DFT results

According to r²SCAN, BaGaAlO4 [C2] has a CBM effective mass of 0.44 mₑ.

According to r2SCAN+U, Rb2GaCrF6 [Fm-3m] has an electron DOS mass mde of 20 mₑ, a conduction-band effective DOS at 300 K of 2.2e+21 per cm³, a splitting between the lowest CB and the next like-spin CB of 0.00 eV, a valence-band hole effective mass of 1.1 mₑ, a hole DOS mass mdh of 2.6 mₑ and a VB effective density of states at 300 K of 1e+20 per cm³.

According to r²SCAN, YScMg4Zn2 [P-4m2] has a Vzz(Y) of -0.34 ×10²¹ V/m², an asymmetry parameter of the electric field gradient at Y of 0.00, a Vzz(Sc) of 0.37 ×10²¹ V/m², an asymmetry parameter of the electric field gradient at Sc of 0.00, an absolute value of the nuclear quadrupole coupling constant of scandium of 1.99 MHz and a highest-frequency Sc NQR line of 0.426 MHz.

According to r²SCAN, Y2CuSe [Cmcm] has an elastic constant C11 of 125 GPa, an elastic constant C12 of 31.9 GPa, an elastic constant C13 of 78.3 GPa, an elastic constant C22 of 140 GPa, an elastic constant C23 of 47.7 GPa and an elastic constant C33 of 118 GPa.

At the r²SCAN level, YPtGe2 [Immm] shows a ħω_p of 3.41 eV, a root mean square (RMS) electron velocity on the Fermi surface of 5.60 ×10⁵ m/s, a product of electrical resistivity ρ and carrier mean free path λ of 25.7 ×10⁻¹⁶ Ω m², a smallest intraband plasma frequency of 2.42 eV, a max. plasma freq. of 4.15 eV and a product of bulk resistivity and mean free path (ρ0λ) along the optimal axis of 18.5 ×10⁻¹⁶ Ω m².

According to r²SCAN, La3NiPt [P2_1/m] has a calculated E_gap of 0.00 eV.

At the r²SCAN level, MnPd4Cu4 [I4/mmm] shows a modulus of rigidity (G) of 57.4 GPa, a modulus of elasticity of 154 GPa, a Poisson's ratio of 0.34, a volumetric mass density of 10.1 g/cm3, a bulk modulus under hydrostatic loading of 164 GPa and an AU of 1.2.

According to r²SCAN, Tl2U3OsO12 [Cm] has a density of states at the Fermi level of 0.52 per eV per atom.